Calculated properties

- tetragonal TiTaNb [P4/nmm]: r²SCAN ΔE_f 0.05 eV per atom
- Y3Cu3Sb4 [I-43d]: r²SCAN ΔE_f -0.83 eV per atom
- Mn3SiN4 [P-43m]: r²SCAN ΔE_f -0.71 eV per atom
- orthorhombic SrIn2S4 [Fddd]: r²SCAN ΔE_f -1.29 eV per atom